| Compound | Space group | Method | Result |
|---|---|---|---|
| Mg$_2$CdTeSe$_2$ | Cmc2$_1$, No. 36 | r2SCAN | bulk elastic modulus 46 GPa |
| ScCuAl(211) slab | Amm2, No. 38 | r2SCAN | surface formation energy 1.59 J m⁻² |
| Zr$_3$Ni$_4$Sb$_4$ | I-42m, No. 121 | PBEsol | mass density 7.64 g/cm^3; decomposition energy (negative if stable) -11 meV/atom |
| Na$_2$Mo$_3$Te$_3$O$_{16}$ | C2, No. 5 | r2SCAN | net spin moment 0.00 μB/atom |